Computed values

[HSE06] ferroelectric orthorhombic hafnium oxide, (N_O–Y_Hf) defect complex, most stable configuration of each charge state (remark: not checked against measurements): lowest principal elastic dipole moment at charge 0 (positive sign: defect expands the lattice) = 5.1 eV, middle principal value of the elastic dipole tensor P_ij at q = 0 (positive = expands the crystal) = 16.9 eV, largest eigenvalue of the defect force-dipole tensor at charge 0 (positive when the defect expands the lattice) = 22.9 eV
[r²SCAN] diamond cubic silicon, (Au_Si–Te_Si) defect complex, most stable configuration of each charge state: lowest principal elastic dipole moment at charge 0 (positive sign: defect expands the lattice) = 4.9 eV, middle principal value of the elastic dipole tensor P_ij at q = 0 (positive = expands the crystal) = 11.4 eV, largest eigenvalue of the defect force-dipole tensor at charge 0 (positive when the defect expands the lattice) = 13.5 eV